Simulation summary

According to r²SCAN on r²SCAN+rVV10 geometries, the reaction Si-N + HF → Si-F + H-N of one molecule with one Si-N bond in Hf₂Si₂O₅N₂ in non-crystalline form (for a single 1.69 Å bond selected for its low transition-state energy, attacked Si coordinated by 3 O and 1 N, leaving N by 1 Si and 3 Hf at 95°, 97° and 138° to that bond) (remark: the same calculation in r2SCAN+rVV10 missed its lab check on reaction energies; a learned potential made the glass; other bonds change too; the search is unsure in glasses with a metal; the molecule falls apart with no barrier; the attacked bond doesn't fully break) has an energy change on reaction, starting from the free gas and the gas-free glass (negative when favoured) of -0.90 eV. At the optB88-vdW//rev-vdW-DF2 level, IrAl(110) slab with Al/Ir termination and an OH adsorbate layer (A = 1.02 nm²) (remark: not checked against measurements; the surface itself rearranges) shows an adsorbate formation energy averaged over the layer, 11.7 nm⁻², with chemical potentials set by H₂O(g) and H₂(g) of -0.79 eV, an adsorbate formation energy averaged over the layer, 13.7 nm⁻², with chemical potentials set by H₂O(g) and H₂(g) of -0.77 eV and an adsorbate formation energy averaged over the layer, 15.6 nm⁻², with chemical potentials set by H₂O(g) and H₂(g) of -0.71 eV. At the ωB97M-V/SMD//B3LYP-D4 level, the fourth transition state in the aqueous cleavage of the Si-Si bond of SiF3-SiH3 (a cluster model of silicon) by OH⁻ (3 further explicit waters, etchant at 1 mol/L, associative path; at this point: 2 H transfers) shows an IAO net charge q(Si) of the central atom of 2.10 e and an intrinsic atomic orbital (IAO) charge of the departing silicon of -0.29 e. At the RPBE level, a Zr monovacancy in AlZr₃ (Pm3̄m) (remark: the same calculation in r2SCAN missed its lab check on diffusion in compounds) shows an effective defect formation energy in the stoichiometric compound at 300 °C of 1.96 eV.